Calculated properties

MACE-MPA-0 (machine-learned potential) predicts that Ba2S6SnZr (P4/mmm) has a GH of 27.85 GPa, an aggregate Young's modulus Y (VRH) of 71.60 GPa, a single-crystal elastic constant C11 of 111.2 GPa, a single-crystal elastic constant C12 of 29.86 GPa, a single-crystal elastic constant C13 of 30.65 GPa and a single-crystal elastic constant C33 of 97.01 GPa.